{"compound": "(0 1 0)-oriented TaMo surface", "space_group": "Cmmm", "system": "11.6 Å thick film", "method": "DFT (LDA)", "density of electronic states g(E) within roughly 0.2 eV on either side of the Fermi level [states/eV per atom]": 0.837}
{"compound": "(1 1 1)-oriented bcc Fe surface", "system": "4.9 Å thick film", "method": "DFT-PBE", "density of electronic states g(E) within roughly 0.2 eV on either side of the Fermi level [states/eV per atom]": 1.115, "spin polarisation near the Fermi level [%]": -43.90, "largest single-site spin moment (m_max) [μ_B]": 2.812}
{"compound": "Al", "space_group": "Fm-3m", "system": "(001) surface, 6.0 Å film", "method": "MS2", "remark": "doubtful", "density of electronic states g(E) within roughly 0.2 eV on either side of the Fermi level [states/eV per atom]": 0.362}
{"compound": "InBi", "system": "slab model of the (100) surface, thickness ~12 Å, P replacing the outermost Bi atoms", "method": "DFT-PBEsol", "remark": "doubtful", "density of electronic states g(E) within roughly 0.2 eV on either side of the Fermi level [states/eV per atom]": 0.237}
{"compound": "1T-PtSe2", "space_group": "P-3m1", "system": "sheet, 3 layers", "method": "optB88-vdW", "remark": "doubtful", "density of electronic states g(E) within roughly 0.2 eV on either side of the Fermi level [states/eV per atom]": 0.176}
{"compound": "MnCo2", "space_group": "P-3m1", "method": "DFT-PBEsol", "density of electronic states g(E) within roughly 0.2 eV on either side of the Fermi level [states/eV per atom]": 1.478, "mean Fermi speed [10⁵ m/s]": 2.962}
{"compound": "(10-10)-oriented Mg2Sn surface", "space_group": "P-62m", "system": "4.9 Å thick film", "method": "AM05", "remark": "doubtful: the k-mesh, or the interpolation on it, may be too coarse", "density of electronic states g(E) within roughly 0.2 eV on either side of the Fermi level [states/eV per atom]": 0.306}
{"compound": "(1 0 0)-oriented FeCo2Pd2 surface", "space_group": "C2/m", "system": "10.9 Å thick film", "method": "DFT-PBEsol", "density of electronic states g(E) within roughly 0.2 eV on either side of the Fermi level [states/eV per atom]": 1.035, "spin polarisation near the Fermi level [%]": -71.77, "largest single-site spin moment (m_max) [μ_B]": 2.878}
{"compound": "(1 0 0)-oriented NdAu2Si2 surface", "space_group": "I4/mmm", "system": "4.3 Å thick film", "method": "DFT (r2SCAN)", "remark": "not the ground state", "density of electronic states g(E) within roughly 0.2 eV on either side of the Fermi level [states/eV per atom]": 0.797, "spin polarisation near the Fermi level [%]": 53.94, "largest single-site spin moment (m_max) [μ_B]": 3.016}
{"compound": "(1 0 0)-oriented HfZrSi2 surface", "space_group": "Pmn21", "system": "7.5 Å thick film", "method": "DFT (r2SCAN)", "density of electronic states g(E) within roughly 0.2 eV on either side of the Fermi level [states/eV per atom]": 0.394}
{"compound": "(11-20)-oriented HfTiN2 surface", "space_group": "P-6m2", "system": "7.6 Å thick film", "method": "DFT-PBE", "density of electronic states g(E) within roughly 0.2 eV on either side of the Fermi level [states/eV per atom]": 0.604}
{"compound": "(0 1 0)-oriented Pd5PtGe3 surface", "space_group": "Amm2", "system": "5.8 Å thick film", "method": "vdW-DF-cx", "density of electronic states g(E) within roughly 0.2 eV on either side of the Fermi level [states/eV per atom]": 0.307}
{"compound": "MoSi2C3", "space_group": "Imm2", "system": "(010) surface, 14.4 Å film", "method": "DFT (r2SCAN)", "density of electronic states g(E) within roughly 0.2 eV on either side of the Fermi level [states/eV per atom]": 0.339}
{"compound": "Fe2P2S3Se3", "space_group": "Cm", "system": "2D form, 2 monolayers", "method": "DFT (LDA)", "density of electronic states g(E) within roughly 0.2 eV on either side of the Fermi level [states/eV per atom]": 0.667, "spin polarisation near the Fermi level [%]": -57.51, "largest single-site spin moment (m_max) [μ_B]": 3.173}
{"compound": "BaSn3", "space_group": "P63/mmc", "method": "DFT (r2SCAN)", "density of electronic states g(E) within roughly 0.2 eV on either side of the Fermi level [states/eV per atom]": 0.378}
{"compound": "WP", "space_group": "P-6m2", "system": "(11-20) surface, 8.0 Å film", "method": "DFT-PBEsol", "density of electronic states g(E) within roughly 0.2 eV on either side of the Fermi level [states/eV per atom]": 0.756}